DFT results

crystal, symmetry, method, ΔEf [eV per atom]
manganese titanium telluride MnTi2Te6, "P-3m1, #164", r2SCAN+rVV10, -0.68